Computed values

TM predicts that Hf3S2SeTe3 in Cm has a near-Fermi-level density of states (DOS, window half-width ≈ 0.2 eV) of 0.139 states/eV per atom.

DFT-LDA predicts that As substituting for Sb (5-fold site) in CuTi2Sb3 in P-4m2 (1 in 12) (remark: doubtful: it includes the strain energy of another functional's geometry) has a substitutional energy of -0.35 eV.

r2SCAN meta-GGA gives SnGeSi$_{4}$N$_{8}$ in No. 6 a length of lattice vector a of 7.824 Å, a cell length b of 3.014 Å and a unit-cell parameter c of 7.909 Å.

r2SCAN+D3(BJ)-ATM predicts that As$_\text{S}$ (site 3 of 4) in Cd$_{6}$ZnS$_{4}$Se$_{3}$ in No. 160 (1 in 12) has a calculated width of the largest electronic gap close to E$_{F}$ of 0.954 eV and a calculated energy of the lowest unoccupied state relative to the highest occupied state of 0.000 eV.

r2SCAN meta-GGA predicts that Cu$_\text{Co}$ in Y$_{2}$CoPtC in No. 123 (1 in 6) has a substitutional energy of 0.55 eV.

DFT (PBEsol) predicts that Li$_{4}$HfTi$_{3}$Rh$_{4}$Pb$_{4}$ in No. 215 has a strong-absorption onset (α = 10 μm⁻¹) of 1.418 eV, a reflectance R at λ = 589 nm of 59.20 %, a refractive index n (λ = 589 nm) of 4.848, an extinction coefficient k at 589 nm of 3.650, a refractive index n (λ = 193 nm) of 1.250 and an extinction coefficient k at 193 nm of 2.222.

r2SCAN meta-GGA gives a FeCo$_{3}$Pd$_{2}$(11$\bar{2}$0) slab in No. 156 (6.5 Å film) a near-Fermi-level density of states (DOS, window half-width ≈ 0.2 eV) of 0.717 states/eV per atom, a spin polarization near E$_{F}$ of -64.72 % and a largest single-site spin moment (m$_{max}$) of 3.231 μB.

r2SCAN meta-GGA predicts that Ta$_{3}$Si$_{4}$ in No. 139 has a length of lattice vector a of 3.319 Å, a unit-cell parameter c of 19.27 Å, a density of 10.25 g/cc, an average distance from each atom to its closest neighbor of 2.698 Å and an average distance between Ta and its 10 nearest neighbours of 2.742 Å.

MACE-MPA-0 (machine-learned potential) gives As substituting for S (site 2 of 4) in In3Ga5Se4S4 in P1 (1 in 8) (remark: doubtful: it includes the strain energy of another functional's geometry) a substitutional energy of 1.38 eV.

DFT (PBEsol) gives RbMnSe$_{2}$ in No. 119 a length of lattice vector a of 3.936 Å, a unit-cell parameter c of 13.86 Å, a density of 4.615 g/cc, an average distance from each atom to its closest neighbor of 2.670 Å and a shortest interatomic contact of 2.399 Å.

r2SCAN+rVV10+SOC gives a VHfNbC$_{3}$(11$\bar{2}$0) slab in No. 156 (7.8 Å film) a work function of 3.72 eV.

HSE06 hybrid DFT predicts that Cl$_\text{S}$ (site 7 of 10) in Ta$_{3}$S$_{5}$ in No. 1 (1 in 20) has a calculated energy of the lowest unoccupied state relative to the highest occupied state of 0.000 eV.